First-principles data

tetragonal TiO2 (space group I4/mmm) / MACE-MPA-0 (machine-learned potential) / formation energy: -3.2 eV per atom; vs expt.: TiO2 (tetragonal (γ)): formation enthalpy -944 kJ/mol (298 K)
Pd4Ag5Sn3 (space group P3m1) / DFT (PBE) (remark: doubtful: it includes the strain energy of another functional's geometry) / formation energy: -0.2 eV per atom
orthorhombic Pd4Pt2Si3 (space group Amm2) / WC (remark: doubtful: it includes the strain energy of another functional's geometry) / formation energy: -0.7 eV per atom
3R-MoSSe (space group R3m) / PET-OMAD-S (machine-learned potential) (remark: doubtful: it includes the strain energy of another functional's geometry) / formation energy: -0.8 eV per atom
K4NaCl5 (space group I4/m) / MACE-MPA-0 (machine-learned potential) / formation energy: -2.0 eV per atom
triclinic In6Ga6As2PSb9 (space group P1) / DFT-LDA (remark: doubtful: it includes the strain energy of another functional's geometry) / formation energy: -0.1 eV per atom
monoclinic SnPb2Mg3Se6 (space group C2/m) / PET-OMat-S (machine-learned potential) / formation energy: -0.8 eV per atom
HfRhSi (space group P-62m) / PET-MAD-S 1.6 (machine-learned potential) / formation energy: -1.1 eV per atom